DFT (PBEsol) gives w-GaN with Zn at 12.5% of the metal sites and charge-balancing vacancies at 4.17% of the N sites (zero pressure, one Ga42Zn6N46 SQS) (remark: not checked against measurements) a c-axis longitudinal speed of sound under open-circuit conditions of 7.51 km s⁻¹.
scalar-relativistic r2SCAN gives an isolated pair of neutral O and Rh atoms (lowest electronic state found) an energy gap between the two lowest electronic configurations found at 1 Å of 0.10 eV, an energy gap between the two lowest electronic configurations found at 1.1 Å of 0.18 eV, an energy gap between the two lowest electronic configurations found at 1.2 Å of 0.52 eV and an energy gap between the two lowest electronic configurations found at 1.3 Å of 0.83 eV.